Calculated properties

face-centered cubic platinum, under uniaxial strain of -2.4% in the [110] direction, other dimensions fixed / r²SCAN / intrinsic resistivity at 300 K 8.8 μΩ·cm [observed: unstrained Pt (Fm-3m): resistivity = 10.5 μΩ cm (bulk value)]
bct indium / GGA-PBEsol / intrinsic resistivity at 300 K 8.7 μΩ·cm [observed: resistivity = 8 μΩ cm (body-centered tetragonal, 273 K)]
hexagonal osmium (space group P63/mmc), biaxially strained by +0.8% in the (0001) plane / GGA-PBEsol / intrinsic resistivity at 300 K 7.3 μΩ·cm [observed: unstrained Os (hexagonal close packed, P63/mmc): resistivity = 9.5 μΩ cm (293 K)]
B2 AgSc (space group Pm-3m) / GGA-PBEsol / intrinsic resistivity at 300 K 22.1 μΩ·cm